Calculated properties

crystal	space group	case	functional	remark	result	experiment
zinc blende aluminum antimonide	-	nitrogen-on-antimony substitution	r2SCAN+rVV10	-	unpaired electrons (charge 0) 0.0; unpaired electrons (charge -1) 1; unpaired electrons (charge -2) 0.0; local moment on the N atom (charge -1, in its PAW sphere) 0.07 μB	-
the gas-phase dissociative ionization e⁻ + CBrI3 → CI3⁺ + Br + 2 e⁻	-	-	B2GP-PLYP-D3(BJ)//ωB97X-D3(BJ)	this method's mean absolute error is over its lab check's limit	thermochemical threshold energy at 0 K 9.55 eV	-
SiMe3Cl adsorbed on hydroxylated monoclinic HfO2(-111), with 2.3 terminal OH and 2.3 bridging OH per nm²	-	molecularly adsorbed at 0.76 per nm²	RPA+rSE@PBEsol//r2SCAN+rVV10	not checked against measurements; at best metastable, as a reacted form is lower in r2SCAN+rVV10	adsorption energy (negative if bound) -0.83 eV	-
H3PO4-promoted Si–N hydrolysis of the silicon nitride model cluster Si(NH2)(OH)2-N(SiH3)2 in water	-	extra explicit waters: 3, etchant: 1 M, mechanism: associative	ωB97M-V/SMD//B3LYP-D4	this method missed its lab check	Gibbs energy of the reactant complex relative to the separated reactants (25 °C) -6.9 kJ/mol; Gibbs energy of the first transition state relative to the separated reactants (Si-O forms, 25 °C) 20.1 kJ/mol; Gibbs energy of the first intermediate relative to the separated reactants (adduct, 25 °C) 7.0 kJ/mol; Gibbs energy of the second intermediate relative to the separated reactants (adduct, 25 °C) 5.7 kJ/mol; Gibbs energy of the third transition state relative to the separated reactants (H transfer, 25 °C) 10.4 kJ/mol; Gibbs energy of the third intermediate relative to the separated reactants (adduct, 25 °C) -8.4 kJ/mol	-
polar orthorhombic (Pca2_1) Hf0.5Zr0.5O2, La on 6.25% of cation sites, compensating O vacancies on 1.56% of O sites, uncompensated O vacancies on 1.56% of O sites	-	stress-free, Hf15Zr15La2O62 SQS supercell, one configuration	LDA	not checked against measurements	lattice constant a 5.219 Å; lattice constant b 5.014 Å; lattice constant c 5.051 Å	-
cubic nickel monoaluminide	Pm-3m	Ni vacancy at the antiphase boundary on (110), fault vector 1/2[1-11], slid laterally off the ideal configuration	r²SCAN	not checked against measurements; the reference site may not be converged	segregation energy (on the site nearest the fault plane, negative if bound) 0.390 eV; segregation energy (on the lowest site near the fault, negative if bound) -0.041 eV	-
Ti2Rh	I4/mmm	-	PBEsol	-	lattice constant a 3.0332 Å; lattice constant c 9.6863 Å	a = 3.078, c = 9.882 Å (MoSi2 type)
gas-phase DEA channel CoCl2(NH3) + e⁻ → CoCl2⁻ + NH3	-	-	CCSD(T)//ωB97X-D3(BJ)	not checked against measurements	thermochemical threshold energy at 0 K -1.35 eV	-
amorphous indium gallium zinc oxide with an atomic ratio of In:Ga:Zn = 2:1:3	-	12 non-hydroxyl O atoms (those within 4 Å of the defect) at interstitial H (charge +1; as a hydroxyl; nearest metals Zn at 2.3 Å, Zn at 2.4 Å, Ga at 2.5 Å, In at 2.9 Å and In at 2.9 Å)	r²SCAN	not checked against measurements; a learned potential made the glass; without the cell's charged background, about 0.2 eV higher per unit of positive charge	mean initial-state O 1s binding-energy shift (relative to the same atoms without the defect) -0.03 eV	-
gaseous triisobutylaluminium (Al(iBu)3)	-	C atom (bonded to 2 H, C and Al; one of 3 alike), free gas-phase molecule	r2SCAN ΔSCF on r2SCAN+rVV10 geometries	its lab check passed, but lacked some of these elements	core-level C 1s binding energy (from the vacuum level, calibrated to one measured line) 288.94 eV; core-level C 1s binding-energy shift (relative to C bonded to 4 H in gaseous CH4) -1.90 eV; initial-state part of the C 1s shift (relative to C bonded to 4 H in gaseous CH4) -0.44 eV; final-state (screening) part of the C 1s shift (relative to C bonded to 4 H in gaseous CH4) -1.46 eV	-
an isolated pair of neutral O and Hg atoms	-	lowest electronic state found, positive if the Hg end is positive	scalar-relativistic r2SCAN	-	dipole moment (1.1 Å apart) -0.29 D; dipole moment (1.2 Å apart) 0.70 D; dipole moment (1.3 Å apart) 1.62 D; dipole moment (1.4 Å apart) 2.42 D; dipole moment (1.5 Å apart) 3.09 D; dipole moment (1.6 Å apart) 3.64 D	-
dissociation step *Hf(HBr)(NH2)Br → *Hf(NH2)Br + *HBr on the (100) facet of HfN terminated by both Hf and N	-	-	rev-vdW-DF2	this method missed its lab check; the program warned about an electronic state; freeing the products takes more than this barrier; only an estimate, as no saddle converged; a reactant or product has no intact minimum	activation barrier from the adsorbed reactant 0.11 eV	-
polar o-phase (Pca21) ZrO2(001) capacitor with LaO-terminated LaNiO3(001) top and bottom electrodes shorted together	-	8 cation planes thick, cubic perovskite LaNiO3 strained to fit the film, abrupt single-domain model, polarization counted from cubic fluorite	spin-polarized r2SCAN+rVV10 on geometries relaxed without spin	the same calculation in HSE06 missed its lab check; the electrode is strained by up to 5.7%; an electrode reconstructed	electron barrier (interface that the polarization points away from) 2.76 eV; electron barrier (interface that the polarization points toward) 2.42 eV; hole barrier (interface that the polarization points away from) 1.61 eV; hole barrier (interface that the polarization points toward) 1.95 eV	-
nitrogen-on-oxygen substitutional defect in InGaZnO4 (amorphous)	-	parent site O, CN = 3: Ga (1.82 Å), Zn (2.01 Å), In (2.11 Å)	DD-PBE0	a learned potential made the glass; not checked against measurements, and a related check on crystals missed; one site in one model	transition level below conduction band (+1/-1) 1.36 eV; transition level above valence band (+1/-1) 1.94 eV	-
amorphous In-Zn mixed oxide with a molar In-to-Zn ratio of 1:2	-	O atom (bonded to 1 In and 3 Zn; 3.41 Å from the defect) at interstitial H (charge -1; as a hydroxyl; nearest metals Zn at 2.5 Å, Zn at 2.5 Å, Zn at 2.7 Å, In at 2.9 Å and Zn at 3.1 Å)	LAK on r2SCAN geometries	such values missed their lab check; a learned potential made the glass; it may ionize in a larger cell; metals trap two of the electrons, and in HSE06 such forms are almost never as stable as charge +1; includes a lasting rearrangement of the glass	quadrupole coupling C_Q of ¹⁷O 1.86 MHz	-
amorphous Ta2O5 with 4.7×10¹⁴ OH/cm²	-	inhibitor layer of pyridine (bound by pyridine → pyridine*), cell footprint 1.27 nm²	rev-vdW-DF2//r2SCAN+rVV10	r2SCAN+rVV10 missed its lab check on layers' densities and losses; one more molecule would fit; one patch of a glass that a learned potential made; the slab has a lower form	saturation coverage (until sites run out or further molecules gain over 0.5 eV less than the first) 1.6 molecules per nm²	-